First-principles data

Calculations on a surface W atom (bonded to 10 W, and to Co of the adsorbate; level with the adsorbate-free surface's top heavy atom; one of 4 alike) beside the adsorbed product of the step CoCp2 → Co(C5H5)* + C5H5* on bare W(110) (coverage 0.88 per nm²) with RPBE ΔSCF on r2SCAN+rVV10 geometries (remark: its lab check passed, but had no case like this; the product may have lower forms) yield a binding energy of the W 4f7/2 photoemission line (zero at the Fermi level, calibrated using one measured line) of 31.24 eV and a W 4f7/2 core-level shift with respect to the substrate line of -0.15 eV.